- CaMgZn (#189): DFT (r2SCAN) number of electrons in occupied 3d states per Zn atom 10, normalized first moment of the occupied Zn 3d projected density of states about E_F -7.30 eV
- C14H18O2 (#2): r2SCAN+rVV10 single-crystal elastic constant C11 17.4 GPa, single-crystal elastic constant C12 9.5 GPa, single-crystal elastic constant C13 9.8 GPa, single-crystal elastic constant C22 21.1 GPa, single-crystal elastic constant C23 8.9 GPa, single-crystal elastic constant C33 16.0 GPa
- Ba2CuIrO6 (I4/mmm): r2SCAN shifted to the HSE06 gap refractive index extrapolated to infinite wavelength 2.75, ε_∞ 7.58, refractive index at 589 nm 3.51, zero-frequency electronic birefringence Δn(0) 0.436, Δn at 589 nm 1.060, direct absorption onset at α = 1 μm⁻¹ 1.95 eV
- NdC6N9 (#63): DFT (r2SCAN) (remark: 4f levels left out) calculated minimum vertical gap between the valence and conduction bands 3.99 eV
- Zr3Au2Al (#227): DFT (r2SCAN) formation energy -0.52 eV atom⁻¹
- Ag2CuGeS4 (Pmn21): DFT (r2SCAN) ρλ along the worst axis 38.4 ×10⁻¹⁶ Ω m²
- NiRhIr4 (#123): DFT (r2SCAN) L* 90, a* 0.00, b* (CIELAB color) 2, CIELAB chroma C* 2
- CsOsO3N (#62): DFT (r2SCAN) shortest Os–N bond length 1.68 Å, shortest Os–O bond length 1.74 Å, shortest Cs–O bond length 3.12 Å
- La3Pd2Zn2Si4 (#71): DFT (r2SCAN) real permittivity ε′ at 633 nm 1.9, Im(ε) at 633 nm 14
- BaRh4O8 (R-3m): DFT (r2SCAN) shortest Rh–O bond length 1.99 Å, shortest Ba–O bond length 2.72 Å
- In5Br4Cl (R-3m): r2SCAN+rVV10 principal EFG component V_zz at the Cl site -0.86 ×10²¹ V/m², EFG asymmetry parameter η at the Cl site 0.00, Cl quadrupolar coupling magnitude 1.70 MHz, highest ν_NQR(Cl) 0.849 MHz
- Eu5Rh2 (C2/c), 151Eu Mössbauer spectrum: DFT (r2SCAN) site-averaged isomer shift δ_IS (rel. to EuF3) -3.9 mm/s
- FeRuRhGa (#216), 99Ru Mössbauer effect: DFT (r2SCAN) isomer shift at Ru nuclei with respect to a metallic Ru absorber -0.49 mm/s, Mössbauer quadrupole coupling of ruthenium 0.00 mm/s
- C22H18CuLu2N2O18 (#2): r2SCAN+rVV10 single-crystal elastic constant C44 11.7 GPa, single-crystal elastic constant C55 18.5 GPa, single-crystal elastic constant C66 14.6 GPa, single-crystal elastic constant C14 -0.6 GPa, single-crystal elastic constant C15 12.0 GPa, single-crystal elastic constant C16 6.6 GPa
- Y4RhSeS2 (P2/m): DFT (r2SCAN) PDOS(E_F) of yttrium 4d orbitals per eV per atom of Y 0.92, PDOS(E_F) of rhodium 4d orbitals per eV per atom of Rh 0.34, PDOS(E_F) of selenium 4p orbitals per eV per atom of Se 0.078, PDOS(E_F) of sulfur 3p orbitals per eV per atom of S 0.064
- Ta5Ru6Sb (Immm): DFT (r2SCAN) interband ε_2 at 3 eV 27, interband ε_2 at 5 eV 16
- AuRhTe2 (R-3m): r2SCAN+rVV10 interband ε_2 at 0.5 eV 0.08, interband ε_2 at 0.75 eV 0.00, interband ε_2 at 1 eV 0.68, interband ε_2 at 1.25 eV 7.0, interband ε_2 at 1.5 eV 14, interband ε_2 at 2 eV 14
- Mn2RuAl (#216): DFT (r2SCAN) L* 78, a* -1, b* (CIELAB color) -1, CIELAB chroma C* 2
- Fe2VO3(PO4) (#8): r2SCAN+U average electron effective mass 7.20 m_0
- Ag14AuZn (#38): DFT (r2SCAN) V/N 17.1 Å3/atom
- Ti2Nb3Zn3 (#47): DFT (r2SCAN) bulk modulus K 139 GPa
- BaRh2GaSn (#107): DFT (r2SCAN) ρλ along the worst axis 33.3 ×10⁻¹⁶ Ω m²
- Y6SbAs2P3 (#12): DFT (r2SCAN) single-crystal elastic constant C46 -8.7 GPa
- Cs2Sc2PaS6 (#12): r2SCAN+rVV10 hole effective mass along a 21 m_0, hole eff. mass (b direction) 32 m_0
- TiRhCuGa (F-43m): DFT (r2SCAN) interband ε_2 at 3 eV 19, interband ε_2 at 5 eV 9.8
- C11H9ClCuN9 (P21/m): r2SCAN+rVV10 Cl quadrupolar coupling magnitude 18.8 MHz, highest ν_NQR(Cl) 10.4 MHz
- Hf4CuC3 (#194): DFT (r2SCAN) reflectance at 450 nm 45 %, reflectance at 550 nm 47 %, reflectance at 633 nm 48 %, reflectance at 650 nm 48 %
- Ni3Ga2Al2 (#166): DFT (r2SCAN) interband ε_2 at 3 eV 11, interband ε_2 at 5 eV 9.6
- RbLiP2O6 (#43): DFT (r2SCAN) VB1–VB2 splitting 0.00 eV
- BaCaTe2 (P63/mmc): r2SCAN+rVV10 shortest Ca–Te bond length 3.21 Å, shortest Ba–Te bond length 3.47 Å
- LaCr2C2 (#70): DFT (r2SCAN) interband ε_2 at 0.5 eV 43, interband ε_2 at 0.75 eV 30, interband ε_2 at 1 eV 33, interband ε_2 at 1.25 eV 28, interband ε_2 at 1.5 eV 23, interband ε_2 at 2 eV 17
- Ca3V2Si3O12 (P-1): r2SCAN+U hull distance 0.0 meV/atom, calculated density 3.76 g cm⁻³; vs observed: Ca3V2Si3O12 (garnet, Ia-3d): density 3.76 g/cm³